{"compound": "Ti3PtO", "space_group": "Pm-3m", "method": "DFT-PBEsol", "formation enthalpy [eV per atom]": -1.58}